Calculated properties

Crystal; Symmetry; Case; Functional; Remark; Result
monoclinic ordered Mg0.5Hg0.5Te; C2/c; -; SCAN+rVV10; -; volume per atom 31.9 A^3/atom
Al2Si4Se11; P-1; -; HSE06+D3; -; "theoretical minimum direct band gap 2.563 eV; mh* (harmonic average over directions) 1.861 m0"
cubic CMgSn3; Pm-3m; -; MS-PBEl; -; "spectral reflectance at 589 nm 91.04 %; n at 589 nm 0.745; Im(ñ) at 589 nm 5.498; n at 193 nm 0.358; Im(ñ) at 193 nm 1.921"
rhombohedral ordered Cd0.8Zn0.2O; R3m; P = 8 GPa; r²SCAN; -; "unit-cell edge length a 3.402 angstrom; cell parameter along the c axis 43.54 angstrom; mass density 6.792 g/cm^3; avg. NN distance rNN 2.080 angstrom; shortest bond length from Cd to its first coordination sphere 2.134 angstrom; longest Cd bond length in the first coordination shell 2.160 angstrom"
monoclinic C3Cr2Y2; C2/m; ε_biax = +2% in the (001) plane; AM05; -; N(E) within ~0.2 eV of EF 0.687 states/eV per atom
wolframite NiO4W; -; -; PBEsol+DMFT; not the ground state; "largest persistent d-electron local moment in the paramagnet 1.837 μB; instantaneous d-shell moment (maximum over sites) 1.886 μB"
tetragonal FeNiPt6; P4/mmm; ε_biax = +1% in the (001) plane; WC; -; theoretical bandgap 0.00 eV
Hf3MoC4; I4/mmm; -; r²SCAN; -; "C33 554.2 GPa; C44 181.3 GPa; VRH Poisson's ratio 0.200; longitudinal sound velocity vl (polycrystalline) 6.708 km s⁻¹; vt (polycrystal) 4.107 km s⁻¹; θD from elastic constants 592.0 K"